Compound  Space group  Case  lab value  Theory  Remark  Result
Ca2RuZn3  R-3m, no. 166  -  -  vdW-DF-C09  -  mean atomic volume 18.1 A^3/atom
NaIrS2  R-3m, no. 166  -  -  evGW@r²SCAN  -  computed Eg (direct) 2.271 eV
ordered MgTe0.5S0.5  Cm, no. 8  -  -  r²SCAN+D4  doubtful: it includes the strain energy of another functional's geometry  ΔE_mix vs. F-43m MgTe and F-43m MgS 34.44 meV/atom
ordered MgS0.2Te0.8  I-4m2, no. 119  -  -  PET-OMAD-S (machine-learned potential)  without LO-TO splitting  maximum zone-center phonon frequency (no LO-TO splitting) 301 cm^-1
Mo2Cr3Fe  R-3m, no. 166  pressure: 4 GPa  -  SCAN  -  computed band gap 0.00 eV
ordered Hf0.5Zr0.5S0.75Se1.25  P3m1, no. 156  (0001) biaxial strain, ε∥ = +3%, ε⊥ = 0  -  rVV10  -  strain-induced change in total energy 18.86 meV/atom; average in-plane stress (tensile positive) 3.824 GPa
MnNi5P  P4/mmm, no. 123  -  -  HSE06  doubtful  ΔHf -0.37 eV/atom
ordered Zr0.5Hf0.5S1.5Te0.5  P3m1, no. 156  (0001) biaxial strain, ε = +0.5%  -  rVV10  -  mean atomic volume 25.4 A^3/atom
Ni2Al3  P63/mmc  -  -  rMS-RPBEl  -  computed band gap 0.00 eV
RbNaZnS2  C2/c, no. 15  sheared by +5.4% between the [010] and [100] axes  -  RS-DDH+SOC  -  computed Eg (direct) 4.170 eV
BaLaZn2In2  P-3m1, no. 164  -  -  MACE-MPA-0 (machine-learned potential)  doubtful: the cell and its end members may not have kept one structure  ΔE_mix vs. P6/mmm BaLaZn4 and P6/mmm BaLaIn4 -45.45 meV/atom
ordered ScAl0.5Ga0.5  Amm2, no. 38  -  -  PET-OMat-S (machine-learned potential)  -  mean atomic volume 19.9 A^3/atom
B4 MgSe  -  -  MgSe (zinc blende, F-43m): band gap 4.05 eV (300 K)  r²SCANh  -  computed band gap 3.90 eV
Ta3Nb3Pt2  Pmm2  -  -  r2SCAN  -  average DOS within approximately ±0.2 eV of the Fermi level 1.136 states/eV per atom
ordered Ga0.5Al0.5N  R3m, no. 160  (10-10) biaxial strain, ε∥ = +2%, ε⊥ = 0  -  r2SCAN  -  computed Eg (direct) 2.696 eV
LiYPdSn  F-43m, no. 216  -  -  PBEsol  -  bulk elastic modulus 93 GPa
ordered In0.75Ga0.25P0.5As0.5  P3m1, no. 156  -  -  PET-MAD-S 1.6 (machine-learned potential)  -  mean atomic volume 25.7 A^3/atom
Hf2ZrS6  Cm, no. 8  -  -  r²SCAN+D3(BJ)-ATM+SOC  -  mean atomic volume 22.3 A^3/atom
fluorite-type SiO2  -  -  -  PBEsol  -  min. optical phonon freq. at Γ (imag. as negative) 286.8 cm^-1
CsSnTe3  P-1, no. 2  -  -  r2SCAN  -  mean atomic volume 44.5 A^3/atom
Pb2CdSe3  P-3m1, no. 164  -  -  PBEsol  -  mean atomic volume 26.3 A^3/atom
GeBi2S4  R-3m, no. 166  pressure: 1.5 GPa  -  r²SCAN+rVV10  -  computed band gap 0.79 eV
HgBe3S2Se2  Pmm2, no. 25  -  -  BLYP  -  computed Eg (direct) 1.554 eV
Cs2RuBr6  Fm-3m  -  -  MACE-MPA-0 (machine-learned potential)  -  mean atomic volume 37.0 A^3/atom
LaScNiCu  Amm2, no. 38  -  -  SCAN  -  average DOS within approximately ±0.2 eV of the Fermi level 0.767 states/eV per atom
CrCoGe  P63/mmc, no. 194  -  -  PBEsol  -  average DOS within approximately ±0.2 eV of the Fermi level 1.052 states/eV per atom; spin polarization near EF 26.75 %; largest single-site spin moment (m_max) 1.614 μ_B
NbPd  Pmma, no. 51  -  -  HISS  -  average DOS within approximately ±0.2 eV of the Fermi level 0.657 states/eV per atom; Fermi velocity averaged over the Fermi surface 5.053 10⁵ m/s
Ba2AgCuTe2F2  P-4m2  at 4 GPa  -  LDA  -  mean atomic volume 20.9 A^3/atom
PbSi3C3Sn  Pm, no. 6  (001) biaxial strain, ε∥ = +2%, ε⊥ = 0  -  r²SCAN+rVV10  -  average DOS within approximately ±0.2 eV of the Fermi level 0.286 states/eV per atom; strain-induced change in total energy 10.20 meV/atom; average in-plane stress (tensile positive) 4.914 GPa
ordered Mg0.5Hg0.25Zn0.25Te  Pmm2, no. 25  -  -  r2SCAN  -  min. optical phonon freq. at Γ (imag. as negative) 26.09 cm^-1; ⟨ε∞⟩ 7.057; n_avg (long-wavelength limit, mean over directions) 2.656
HfNiAg  I4mm, no. 107  -  -  LAK  -  mean atomic volume 17.0 A^3/atom
Rb2AuI  Cmcm, no. 63  -  -  CAM-B3LYP  -  computed Eg (direct) 4.171 eV; GH 5.14 GPa; Young's modulus (Voigt–Reuss–Hill average) 13.14 GPa; ν_VRH 0.279; longitudinal sound velocity vl (polycrystalline) 1.949 km/s; aggregate shear-wave velocity VS 1.079 km/s